Computed values

r2SCAN shifted to the HSE06 gap predicts that cubic NiSi64 (space group #215) has a static index of refraction (electronic only) of 3.40, a clamped-ion dielectric permittivity ε(∞) of 11.6, a refractive index at 589 nm of 3.87, an absorption threshold for vertical transitions at α = 1 μm⁻¹ of 1.77 eV, a theoretical absorption onset relative to the band gap of 0.78 eV and an absorption threshold for vertical transitions at α = 10 μm⁻¹ of 2.90 eV.